First-principles data

NaI3O8 in P-4 by DFT-r2SCAN => bulk modulus B0 19 GPa
orthorhombic ordered Ga0.2Al0.8Sb in Imm2 by DFT-r2SCAN => bulk modulus B0 55 GPa
double perovskite Ba2MnMoO6 by r²SCAN+U => bulk modulus B0 133 GPa
orthorhombic Cs1 N2 in Immm by DFT-r2SCAN => bulk modulus B0 16 GPa
triclinic Al11 N1 O15 in P1 by r²SCAN+rVV10 => bulk modulus B0 223 GPa
tetragonal P1 Sc1 Ti1 in P4/nmm, no spin by DFT-r2SCAN => bulk modulus B0 127 GPa
orthorhombic Ca1 Cu1 Ge3 Sr1 in Fmmm by DFT-r2SCAN => bulk modulus B0 61 GPa
orthorhombic ordered CaSe0.8S0.2 in Immm by DFT-r2SCAN => bulk modulus B0 54 GPa
L21 Ni2ZrIn by DFT-PBEsol => bulk modulus B0 158 GPa
tetragonal Cu1 Ga1 S4 Zn2 in I-42m by DFT-r2SCAN => bulk modulus B0 82 GPa
tetragonal Mn2 Pd3 in I4/mmm by DFT-r2SCAN => bulk modulus B0 148 GPa
monoclinic As1 Gd1 O3 in P21/c by DFT-r2SCAN => bulk modulus B0 84 GPa
Ti6TlSb in Pm-3 by DFT-r2SCAN => bulk modulus B0 114 GPa
monoclinic Au1 Bi1 Pd4 in C2/m by DFT-r2SCAN => bulk modulus B0 149 GPa
rhombohedral Rb1 Sb1 Te2 in R-3m by r²SCAN+rVV10 => bulk modulus B0 30 GPa
PdBe5 in F-43m by DFT-r2SCAN => bulk modulus B0 152 GPa